crystal & space group & system & method & remark & result \\
\hline
cubic Y2O3 & Ia-3 & N on O's site next to a vacancy of Y, charge -3, spin 1/2, on the Y site with 6 O at a mean 2.28 Å, about C1 symmetry, nucleus: Y with 1 N at 2.23 Å and 5 O at 2.23 to 2.43 Å, 2.23 Å from the atom with the most spin & DD-PBE0 on HSE06 geometries & the isotropic part lacks core polarization & isotropic HFCC of ⁸⁹Y 10.1 MHz; axial component b of the ⁸⁹Y hyperfine tensor (where A∥ = a + 2b) -0.65 MHz \\
amorphous HfO2 on amorphous Al2O3 & - & O atom (bonded to 3 Hf at 2.08 to 2.27 Å; 2.4 Å from the defect's centre; 4.4 Å into the amorphous HfO2 from the interface) at an O vacancy (charge +2; 5.1 Å into the amorphous HfO2 from the interface) in a stack & PBEsol ΔSCF on HSE06 geometries & atoms' shifts narrowly missed their lab check; one small model of the interface; includes a wider rearrangement of the stack & O 1s CLS vs. the same atom with the defect absent 0.36 eV; initial-state part of the defect-induced O 1s BE shift (same atom, with vs. without the defect) 0.46 eV; final-state term of ΔE$_{B}$(O 1s) relative to the same atom in the defect-free model -0.10 eV \\
amorphous InGaZnO4 of low density (5.24 g/cm³) & - & Ga atom (bonded to 3 O and 1 H; to 4 O without the defect; 1.43 Å from the defect) at an O vacancy with one H 2.1 Å away (charge -1; as H on metal; the missing O was bonded to 2 Ga and 1 Zn; the metals nearest to the vacant site are Ga at 1.4 Å, Ga at 1.4 Å, Zn at 1.9 Å, Ga at 3.8 Å and In at 3.8 Å) & LAK on r²SCAN geometries & such values missed their lab check; a learned potential made the glass; metals trap two of the electrons, and in HSE06 such forms are almost never as stable as charge +1 & NQCC C_Q for Ga-71 -12.3 MHz \\
SiH3Br adsorbed on Si/Ti-terminated C54-TiSi2(131) (axes a < b < c) & - & - & rev-vdW-DF2 & this method missed its lab check on binding energies; some starts fell apart, so it may be short-lived & harmonic Gibbs free energy of adsorption at 10 Pa and 200 °C -0.46 eV; harmonic Gibbs free energy of adsorption at 10 Pa and 300 °C -0.22 eV; harmonic Gibbs free energy of adsorption at 10 Pa and 400 °C 0.03 eV \\
reaction Ni(tmeda)Cl2* + O* → Ni(CH3N(CH3)CH2CHN(CH3)CH3)Cl2* + OH* on Ni(111) & - & tmeda: tetramethylethylenediamine & r²SCAN+rVV10//rev-vdW-DF2 & the same calculation in rev-vdW-DF2 missed its lab check; the barrier may be far too high, as the path may not begin at the reactant's lowest pose; only an estimate, as no saddle converged & activation energy E$_{a}$ (reference: reactants adsorbed separately) 1.97 eV \\
β-ZrF$_{4}$ (100) facet & - & reaction Zr(en)* + 4 F* → Zr vacancy + ZrF4(en)(g) (en = ethylenediamine) at a top Zr atom (originally bonded to 6 F), cell area 1.54 nm² & rev-vdW-DF2//r²SCAN+rVV10 & not checked against measurements & desorption energy of the volatile etch product 3.33 eV \\
elementary step Zn(C$_{2}$H$_{5}$)$_{2}$* → Zn(C$_{2}$H$_{5}$)* + C$_{2}$H$_{5}$* on Ir(111) at an Cl precoverage of 6.8 nm⁻² & - & A = 1.03 nm² & harmonic transition-state theory on r²SCAN+rVV10//rev-vdW-DF2 & the same calculation in rev-vdW-DF2 missed its lab check on clean surfaces' barriers; an adsorbed state may be short-lived; it may split as it lands; the saddle is mainly another motion than the bond's breaking; may be too fast, as any rise to the separated fragments isn't counted & lg(k$_{fwd}$/s⁻¹) at 200 °C 12.5; lg(k$_{fwd}$/s⁻¹) at 300 °C 12.4; lg(k$_{fwd}$/s⁻¹) at 400 °C 12.4 \\
monoclinic HfO$_{2}$ & #14 & hafnium-site aluminum paired with interstitial copper, charge +1, spin 1/2, about C1 symmetry, nucleus: Cu with 5 O at 1.90 to 2.30 Å, 1 Al at 2.49 Å and 1 Hf at 2.69 Å, part of the defect and with the most spin & HSE & - & integrated spin magnetization in the atom's Voronoi volume 0.668 electrons; atomic s spin population ρ$_{s}$ (PAW sphere) 0.002 electrons; p-orbital spin population in the atom's PAW sphere -0.005 electrons; d-orbital spin population in the atom's PAW sphere 0.686 electrons \\
diffusion of the pair of substitutional Cl and a vacancy on Ru sites along the Σ5 (210)[001] symmetric tilt grain boundary in CsCl-type RuAl & - & - & RPBE & not checked against measurements & migration barrier E$_{m}$, [1$\bar{2}$0] direction 3.87 eV \\
C$_{2}$H$_{4}$ adsorbate on the Si-terminated (011) surface of PtSi (axis setting b < a < c) precovered with 15.8 Si atoms per nm² & - & A = 1.58 nm² & optB88-vdW//rev-vdW-DF2 & the same calculation in rev-vdW-DF2 missed its lab check on clean surfaces; the surface itself rearranges; the layer rearranges into a higher form than its reference, and a lower one may exist; the search may have missed a lower arrangement of the layer & E$_{ads}$ (negative if bound) -1.91 eV; change in E$_{ads}$ with respect to the pristine surface (positive = less strongly bound) -0.15 eV \\
2H-AlN & - & aluminum-site silicon paired with the aluminum vacancy, charge +1, spin 3/2, about C1 symmetry, nucleus: Al with 4 N at 1.87 to 1.89 Å, 1.87 Å from the atom with the most spin & r²SCAN on HSE06 geometries & the ground state is unsure; the sign means little, as η is near 1 & ²⁷Al quadrupolar coupling constant -2.71 MHz \\
first transition state in the aqueous oxidation of the Si-H bond of Si(SiH3)(OH)2-H (a cluster model of silicon) by H2O2 with F⁻ & - & 3 further explicit waters, etchant at 1 mol/L, its parts already together, multistep oxidation; at this point: Si-O forms and 2 H transfers & B3LYP-D4/C-PCM & - & length of the Si–H bond to the leaving group 1.488 Å; imaginary frequency magnitude 85 1/cm; r(Si–O, forming) 2.717 Å; ∠(forming bond, bond to LG) 78 ° \\